According to rev-vdW-DF2, Ru(C2H5)Cp(CO)2 adsorbed on Ru(0001) precovered with 10.1 O per nm² (1.59 nm² cell) has a shortest Ru(adsorbate)–Ru(surface) bond length of 2.80 angstrom, a shortest C–Ru bond length between adsorbate and surface of 2.00 angstrom, a longest Ru–C bond in the adsorbed species of 2.33 angstrom, a longest C-C bond length in the adsorbate of 1.51 angstrom and a longest C–O bond in the adsorbed species of 1.19 angstrom.
At the LAK on r²SCAN geometries level, a Zn atom (bonded to 4 O; 3.28 Å from the defect) at an O vacancy (charge +2; the missing O was bonded to 3 In and 1 Zn; nearest metals In at 1.8 Å, Zn at 2.2 Å, In at 2.4 Å, In at 2.6 Å and Zn at 3.3 Å) in amorphous InGaZnO₄ generated with a cooling rate of 270 K/ps (remark: such values missed their lab check; a learned potential made the glass; includes a lasting rearrangement of the glass) shows a ⁶⁷Zn quadrupolar coupling constant C_Q of 16.5 MHz.
According to ωB97M-V/SMD//B3LYP-D4 with 12 explicit outer waters and a learned potential's vibrations, the aqueous conversion of [NbF6(H2O)]⁻ (capped trigonal prismatic, singlet) to [NbF6]⁻ (octahedral, singlet) (balanced by liquid water) (remark: not checked against measurements; unsure by about 10 kJ/mol) has a standard Gibbs energy change (ΔG°, 25 °C) of 8.0 kJ/mol.
At the ωB97M-V/SMD//B3LYP-D4 with no outer waters level, the aqueous [Al(C₆H₆O₇)(H₂O)₃]⁺ ion (octahedral, singlet, ligand bound by 1 alcohol OH and 2 carboxyl O, protonated at carboxyl O and coordinated alcohol O; ligand, in any protonation state: citrate) shows a highest occupied MO energy of -10.402 eV, a lowest unoccupied MO energy (orbital may be spatially diffuse) of 0.452 eV, a continuum solvation energy of -474.5 kJ/mol and an electric dipole moment with respect to the center of mass of 21.43 D.
At the RPBE-D3//r²SCAN+rVV10 level, AlMe2Cl adsorbed on bare hexagonal La2O3(0001) (coverage 0.83 per nm², intact) (remark: not checked against measurements) shows a ΔE_ads relative to ½ [Al(CH3)2Cl]2(g) of -1.69 eV.
At the HSE06-D3//r²SCAN+rVV10 level, AlMe2Cl adsorbed on bare β-Ga2O3(010) (coverage 0.73 per nm², intact) (remark: not checked against measurements; counts from the monomer, though the vapour can be largely dimers; the surface is metastable, as it has a lower form; at best metastable, as a reacted form is lower in r2SCAN+rVV10) shows an adsorption energy E_ads (negative = exothermic) of -3.18 eV.
At the ωB97M-V//PBE0-D3(BJ) level, gaseous Co(acac)(CO)2 (acac: acetylacetonato) (remark: a ground state's spin is unsure) shows a singlet–triplet energy difference E(S) − E(T) of 7.5 kJ/mol.
According to r²SCAN, interstitial Ru (Ruᵢ) in cuprite red copper oxide (remark: the guest may have taken a host atom's site) has a QTAIM charge of the Ru atom with the defect in the 0 charge state of 0.41 e.
According to r²SCAN, an O atom (bonded to 4 In; 3.37 Å from the defect) at an O vacancy (charge 0; the missing O was bonded to 2 In and 1 Zn; nearest metals In at 1.7 Å, In at 1.9 Å, Zn at 2.1 Å, In at 3.4 Å and In at 3.5 Å) in amorphous In-Ga-Zn oxide (In:Ga:Zn = 10:1:1) (remark: not checked against measurements; a learned potential made the glass; it may ionize in a larger cell; with the core hole its sign may differ) has an initial-state oxygen 1s core-electron binding energy minus its mean value in the film without defects of 0.22 eV and an initial-state O 1s core-level binding energy shift relative to the same atom in the defect-free structure of 0.04 eV.
At the HISS level, As on Hf's site in monoclinic HfO2 in P21/c (net spin 1 μB at charge -4 and 0 μB at charge -5) (remark: it has rearranged away from the named sites; one charge is never the lowest (negative U); an unsure charge correction; this method missed its lab check) shows a (-4/-5) thermodynamic transition level above the valence band edge of 5.28 eV and a (-4/-5) thermodynamic transition level below the conduction band edge of 1.30 eV.
According to HSE06-D3(BJ) on r²SCAN+rVV10 geometries, a bilayer of WSSe (S-W-Se from the bottom) on MoSe2 in AbA AcA stacking (sites lettered from the bottom, anions in capitals, strained to a common lattice) (remark: not checked against measurements) has a potential step (top vacuum minus bottom vacuum) of 724.4 mV.
According to PBEsol on HSE06 geometries, the S–C complex (S_Si–Cᵢ) in diamond cubic elemental silicon (charge +1, spin 1/2, about Cs symmetry, nucleus: S with 1 C at 1.74 Å and 2 Si at 2.26 Å, part of the defect, 1.74 Å from the atom with the most spin) (remark: another electronic state than HSE06's; the isotropic part lacks core polarization) has an isotropic ³³S hyperfine constant of -0.83 MHz and an anisotropic ³³S hyperfine parameter b (A∥ = a + 2b) of -0.16 MHz.
At the r²SCAN on r²SCAN+rVV10 geometries level, one HF molecule in amorphous SiO₂ network averaging 1/6 OH group per Si atom (model stoichiometry Si₃₆O₇₅H₆) (at one cell's bottleneck, in a ring of 9 Si and 9 O atoms, centred 2.63 Å from the nearest atom of the undisturbed glass, closest contact H to O 1.72 Å) (remark: not checked against measurements; the glass is a bond-switching model; a lower path may be missing) shows a permeation activation energy EP (maximum along the most favorable pathway through the glass, measured from the free gas) of -0.17 eV and a migration barrier from the lowest-energy site to the highest saddle point on the most favorable path through the glass of 0.42 eV.
According to scalar-relativistic CCSD(T), a two-atom system of uncharged Mn and Co in free space (lowest electronic state found, spin-unrestricted) (remark: unlike r2SCAN's) has a N↑ − N↓ at 0.25 Å separation of 2, a N↑ − N↓ at 0.35 Å separation of 0.00, a N↑ − N↓ at 1.3 Å separation of 0.00 and a N↑ − N↓ at 2 Å separation of 8.
At the r²SCAN level, a freestanding (010) thin film (t = 1.24 nm) of titanium disilicide in Fddd (with a the shortest axis and c the longest, 18 atomic layers, both faces Si-terminated and cut 0.72 Å above the next Ti layer) (remark: not checked against measurements) shows a per-atom excess energy E_exc vs. bulk (0 K) of 0.269 eV per atom and an excess energy normalized by the nominal surface area at 0 K of 1.90 J/m2.
At the PBEsol with spin–orbit coupling + Landauer transport level, Cu solute at the fcc Ir Σ3 (112)[11̄0] STGB (substituting for Ir, 5.52 solute atoms per nm²) (remark: the same calculation in r2SCAN missed its lab check on pure metals' clean boundaries; may not be converged) shows an added area-specific resistance vs. the undoped boundary of 0.265 fΩ m², a resistance-area product of 0.867 fΩ m², an average probability of electron reflection of 62.3 % and a Landauer G/A of 0.7184 ×10¹⁵ S/m².